{"compound": "P-3m1 HfS2(0001) on R-3m Bi2GeTe4(0001)", "method": "r²SCAN+rVV10 with HSE06 band edges", "remark": "this method missed its lab check", "CBO (HfS₂ − Bi₂GeTe₄) [eV]": 0.03}
{"compound": "I-42d AgInS2(101) on I-42d ZnGeAs2(101), fit 2", "method": "r²SCAN+rVV10 with dielectric-dependent hybrid r²SCAN band edges", "remark": "this method missed its lab check", "CBO (AgInS₂ − ZnGeAs₂) [eV]": 0.06}
{"compound": "PbS(100) (Fm-3m) deposited on Pb₂OClF(010) (Cmme)", "method": "r²SCAN+rVV10 with HSE06 band edges", "remark": "this method missed its lab check", "CBO (PbS − Pb₂OClF) [eV]": -0.24}
{"compound": "YOF(0001) (R-3m) deposited on PbS(111) (Fm-3m)", "method": "r²SCAN+rVV10 with HSE06 band edges", "remark": "this method missed its lab check", "CBO (YOF − PbS) [eV]": 2.54}
{"compound": "Bi₂O₃(10-1) (P2₁/c) deposited on Sr₂TiO₄(001) (I4/mmm)", "method": "r²SCAN+rVV10 with HSE06 band edges", "CBO (Bi₂O₃ − Sr₂TiO₄) [eV]": 0.25}
{"compound": "BaWO₄(001) (I4₁/a) deposited on Pb₂ZrTiO₆(110) (I4mm) [perovskite (100)]", "method": "r²SCAN+rVV10 with HSE06 band edges", "remark": "this method missed its lab check", "CBO (BaWO₄ − Pb₂ZrTiO₆) [eV]": 0.41}
{"compound": "Fm-3m PbS(100) on P-4m2 InGaP2(100) [zincblende (110)]", "method": "r²SCAN+rVV10 with HSE06 band edges", "remark": "this method missed its lab check", "CBO (PbS − InGaP₂) [eV]": -1.20}
{"compound": "Fm-3m PbSe(110) on P2/c InTaO4(110)", "method": "r²SCAN+rVV10 with HSE06 band edges", "remark": "this method missed its lab check", "CBO (PbSe − InTaO₄) [eV]": -1.83}